[r2SCAN] Al₃Cu₂Sr (Cmcm, No. 63): shear modulus of elasticity = 54.4 GPa, modulus of elasticity = 132 GPa, Poisson's ratio ν = 0.22, ρ_calc = 4.47 g/cm³, bulk modulus (K) = 76.4 GPa, universal anisotropy factor AU = 0.35
[r2SCAN+rVV10] ZnCs₃Cl₅ (I4/mcm, No. 140): energy above hull (E_hull) = 0.0 meV atom⁻¹, cohesion energy = 3.29 eV per atom, ρ_calc = 3.58 g/cm³
[r2SCAN] SrNiRuAs2 (I-4m2): number of electrons in occupied 3d states per Ni atom = 8.9, nickel 3d band centre (filled states only, Fermi level at zero) = -2.36 eV, number of electrons in occupied 4d states per Ru atom = 7.4, ruthenium 4d band centre (filled states only, Fermi level at zero) = -2.95 eV, number of electrons in occupied 4s states per As atom = 1.7, arsenic 4s band centre (filled states only, Fermi level at zero) = -12.00 eV
[r2SCAN] ZnNi₃La₃ (Cmcm, No. 63): unscreened free-electron (Drude) plasma energy = 2.75 eV, minimum unscreened plasma energy over polarizations = 2.32 eV, energy of the lowest-lying plasmon = 12.17 eV, quasi-static Q_LSPR (−ε1/ε2) at 633 nm = 0.06, total solar absorptance of an opaque surface = 38 %, visible light transmission (VLT) through a 10 nm film = 20 %